Calculated properties

When LiSr₂Ge₃ (space group Fmmm) is calculated with r2SCAN+rVV10, the transport spin polarisation P_t (negative for minority spin) is 0.00 %, the rms Fermi velocity is 2.96 10⁵ m/s, the lowest Drude plasma frequency in any crystal direction is 1.12 eV, the ρ_0λ is 88.2 10⁻¹⁶ Ω m², the resistivity × electron MFP, best axis is 57.7 10⁻¹⁶ Ω m² and the highest ρλ among the transport axes is 152.7 10⁻¹⁶ Ω m².
We ran r2SCAN on PdAu3 (space group I4/mmm) and found that its transport spin polarisation P_t (negative for minority spin) is 0.00 %, its lowest Drude plasma frequency in any crystal direction is 7.03 eV, its highest Drude plasma frequency along any direction is 7.32 eV, its ρ_0λ is 10.7 10⁻¹⁶ Ω m², its resistivity × electron MFP, best axis is 10.1 10⁻¹⁶ Ω m² and its highest ρλ among the transport axes is 11.1 10⁻¹⁶ Ω m².
When ScHf₂Sn (space group Cmcm) is calculated with r2SCAN, the transport spin polarisation P_t (negative for minority spin) is 0.00 %, the lowest Drude plasma frequency in any crystal direction is 0.99 eV, the highest Drude plasma frequency along any direction is 2.82 eV, the ρ_0λ is 36.7 10⁻¹⁶ Ω m², the resistivity × electron MFP, best axis is 21.5 10⁻¹⁶ Ω m² and the highest ρλ among the transport axes is 138.5 10⁻¹⁶ Ω m².
We ran r2SCAN on MoOs₃ (space group Pm3̄m) and found that its transport spin polarisation P_t (negative for minority spin) is 0.00 %, its lowest Drude plasma frequency in any crystal direction is 7.48 eV, its highest Drude plasma frequency along any direction is 7.48 eV, its ρ_0λ is 6.2 10⁻¹⁶ Ω m², its resistivity × electron MFP, best axis is 6.2 10⁻¹⁶ Ω m² and its highest ρλ among the transport axes is 6.2 10⁻¹⁶ Ω m².
We ran r2SCAN on Li₂AgAl (space group F4̄3m) and found that its transport spin polarisation P_t (negative for minority spin) is 0.00 %, its lowest Drude plasma frequency in any crystal direction is 7.81 eV, its highest Drude plasma frequency along any direction is 7.81 eV, its ρ_0λ is 8.9 10⁻¹⁶ Ω m², its resistivity × electron MFP, best axis is 8.9 10⁻¹⁶ Ω m² and its highest ρλ among the transport axes is 8.9 10⁻¹⁶ Ω m².
When Pt₃Au (space group R3̄m) is calculated with r2SCAN, the transport spin polarisation P_t (negative for minority spin) is 0.00 %, the lowest Drude plasma frequency in any crystal direction is 5.49 eV, the highest Drude plasma frequency along any direction is 7.38 eV, the ρ_0λ is 5.9 10⁻¹⁶ Ω m², the resistivity × electron MFP, best axis is 4.9 10⁻¹⁶ Ω m² and the highest ρλ among the transport axes is 9.9 10⁻¹⁶ Ω m².
We ran r2SCAN on AcPt₃ (space group Pm3̄m) and found that its transport spin polarisation P_t (negative for minority spin) is 0.00 %, its lowest Drude plasma frequency in any crystal direction is 5.01 eV, its highest Drude plasma frequency along any direction is 5.01 eV, its ρ_0λ is 14.1 10⁻¹⁶ Ω m², its resistivity × electron MFP, best axis is 14.1 10⁻¹⁶ Ω m² and its highest ρλ among the transport axes is 14.1 10⁻¹⁶ Ω m².
We ran r2SCAN on tetragonal pentatantalum trisilicide and found that its transport spin polarisation P_t (negative for minority spin) is 0.00 %, its lowest Drude plasma frequency in any crystal direction is 2.33 eV, its highest Drude plasma frequency along any direction is 2.81 eV, its ρ_0λ is 26.7 10⁻¹⁶ Ω m², its resistivity × electron MFP, best axis is 24.1 10⁻¹⁶ Ω m² and its highest ρλ among the transport axes is 28.2 10⁻¹⁶ Ω m².